Simulation summary

## Fe(100) deposited on BaSrTi$_{2}$O$_{6}$(110) [perovskite (100)]
r²SCAN+rVV10 results
remark: this method failed a lab check: work of separation
work of separation: 2.83 J/m^2

## HfRu(100) deposited on PrN(100)
r²SCAN+rVV10 results
smallest cross-interface atomic separation: 2.11 angstrom
interface dipole: 1.58 eV

## Ta$_{2}$Si/4H-SiC(000-1) interface
r²SCAN with HSE06 band edges results
remark: this method failed its lab check
Schottky barrier height for electrons: 1.32 eV
Schottky barrier height for holes: 1.81 eV

## ZnGa$_{2}$Te$_{4}$(100)/MgSe(100) junction
r²SCAN+rVV10 with HSE06 band edges results
band offset VBM(ZnGa$_{2}$Te$_{4}$) − VBM(MgSe): -0.24 eV
band offset CBM(ZnGa$_{2}$Te$_{4}$) − CBM(MgSe): -1.24 eV